Computed values

| compound | space group | case | theory | remark | result |
|---|---|---|---|---|---|
| Sr2RuZnO6 | C2/m | - | HSE06 | - | D(E) averaged from about 0.4 eV below to about 0.4 eV above E_F 0.021 states/eV per atom; spin polarization near the Fermi level 97.97 %; max. atomic spin moment m_s 1.166 μ_B |
| ZrAuInSn | Pmmm | neutral vacancy on the gold sublattice, 32-atom host supercell | PBEsol | - | D(E) averaged from about 0.4 eV below to about 0.4 eV above E_F 0.420 states/eV per atom |
| Ti2NbZn | P4/mmm | neutral vacancy on the titanium sublattice, 32-atom host supercell | r²SCAN+D3(BJ) | - | D(E) averaged from about 0.4 eV below to about 0.4 eV above E_F 0.988 states/eV per atom |
| BaRuAs | P4/nmm | - | r2SCAN | - | D(E) averaged from about 0.4 eV below to about 0.4 eV above E_F 0.609 states/eV per atom; shear modulus (VRH average) 18.41 GPa; Young's modulus (Voigt–Reuss–Hill average) 46.39 GPa; elastic stiffness constant C11 108.3 GPa; elastic stiffness constant C12 23.36 GPa; elastic stiffness constant C13 11.91 GPa |
| ε-titanium monoxide | - | iridium-on-titanium substitution (6-fold site), 1 out of 18 | r²SCAN+SOC | - | D(E) averaged from about 0.4 eV below to about 0.4 eV above E_F 0.187 states/eV per atom |
| MgMnIn4Se8 | R3m | S substituting for Se (next to 3 In and 1 Mg), 1 in 16 | PBEsol | not the ground state | D(E) averaged from about 0.4 eV below to about 0.4 eV above E_F 0.161 states/eV per atom; spin polarization near the Fermi level 49.78 %; total spin moment per cell 9.702 μ_B; max. atomic spin moment m_s 4.214 μ_B |
| Ta5Ni4P4 | P-1 | neutral vacancy on the nickel sublattice, 26-atom host supercell | HSE06 | - | D(E) averaged from about 0.4 eV below to about 0.4 eV above E_F 0.259 states/eV per atom |
| Si3C | P-1 | phosphorus-on-silicon substitution (site 5 of 6), 1 out of 24 | LDA | - | D(E) averaged from about 0.4 eV below to about 0.4 eV above E_F 0.161 states/eV per atom |
| RhCoZnAl | F-43m | neutral vacancy on the zinc sublattice, 32-atom host supercell | r2SCAN | - | D(E) averaged from about 0.4 eV below to about 0.4 eV above E_F 0.642 states/eV per atom |
| YRhZn | P31m | - | LDA | - | D(E) averaged from about 0.4 eV below to about 0.4 eV above E_F 0.512 states/eV per atom |
| ScHf3N2 | P-3m1 | neutral scandium on the hafnium site, 36-atom host supercell | r2SCAN | - | D(E) averaged from about 0.4 eV below to about 0.4 eV above E_F 0.649 states/eV per atom |
| Zr3TiRh4 | P4/mmm | - | r2SCAN | doubtful: the k-mesh, or the interpolation on it, may be too coarse | D(E) averaged from about 0.4 eV below to about 0.4 eV above E_F 0.995 states/eV per atom |
| Sr2FeNiO6 | Fm-3m | - | HLE17 | - | D(E) averaged from about 0.4 eV below to about 0.4 eV above E_F 0.473 states/eV per atom; max. atomic spin moment m_s 3.170 μ_B |
| Pt2Cu2Al | R-3m | neutral copper on the aluminum site, 35-atom host supercell | r²SCAN+rVV10+SOC | - | D(E) averaged from about 0.4 eV below to about 0.4 eV above E_F 0.516 states/eV per atom |
| LaRu | P6_3/mmc | neutral carbon interstitial defect, 32-atom host supercell | LDA | doubtful | D(E) averaged from about 0.4 eV below to about 0.4 eV above E_F 0.663 states/eV per atom |
| CaRh2Al2 | P4/nmm | - | vdW-DF2 | - | D(E) averaged from about 0.4 eV below to about 0.4 eV above E_F 0.382 states/eV per atom |